Crystal; Symmetry; System; Method; Elastic Debye temperature [K]
B3NP2; Imm2; -; PET-MAD-S 1.6 (machine-learned potential); 1184
Ba2ZnAl; P4/mmm; -; HSE06; 196.2
Rb2ThPbSeS3; Pm; -; PBEsol; 208.7
Ir2NiGa; P4/mmm; -; r2SCAN; 349.2
ordered Mg0.2Cd0.8S; R3m; -; PBEsol; 233.8
LiGaS2; I-42d; -; PBEsol; 332.3
BaTiP2S8; P-3; -; PBEsol; 334.0
CsNaS; P-6m2; -; PBEsol; 183.6
CsScS2; R-3m; -; PBEsol; 315.6
ordered CdS0.25Se0.5Te0.25; I-4; -; r2SCAN; 182.2
Nb4Pt; Fmmm; -; PBEsol; 300.6
marcasite FeTe2; Pnnm; at 4.5 GPa; r2SCAN; 390.1